Computed values

Q: What does HSE06 ΔSCF on r2SCAN+rVV10 geometries give for a Bi atom (bonded to 3 C) of gaseous triphenylbismuth (BiPh3) (isolated-molecule calculation) (remark: its lab check passed, but lacked some of these elements; its calibration, in a metal, may not carry over)?
A: The Bi 4f7/2 core ionization energy (vacuum-level reference, calibrated using one measured peak) is 163.21 eV.

Task: estimate the RPBE ΔSCF on r2SCAN+rVV10 geometries result for a Bi atom (bonded to 3 N) of gaseous tris(dimethylamido)bismuth (Bi(NMe2)3) (isolated-molecule calculation) (remark: its lab check passed, but lacked some of these elements; its calibration, in a metal, may not carry over).
Answer: Bi 4f7/2 core ionization energy (vacuum-level reference, calibrated using one measured peak) 163.67 eV

Task: estimate the HSE06 ΔSCF on r2SCAN+rVV10 geometries result for a Bi atom (bonded to 3 Cl) of gaseous bismuth trichloride (BiCl3) (isolated-molecule calculation) (remark: its lab check passed, but lacked some of these elements; its calibration, in a metal, may not carry over).
Answer: Bi 4f7/2 core ionization energy (vacuum-level reference, calibrated using one measured peak) 166.80 eV